Computed values

We ran PBE0-D3(BJ)//ωB97X-D3(BJ) on the gas-phase dissociation FeH(CO) → FeH + CO (remark: not checked against measurements) and found that its bond dissociation energy at 0 K is 1.60 eV.

When the gas-phase dissociation BH2(OMe) → BH2 + OCH3 is calculated with r²SCAN-D4//ωB97X-D3(BJ) (remark: not checked against measurements), the bond dissociation energy at 0 K is 5.67 eV.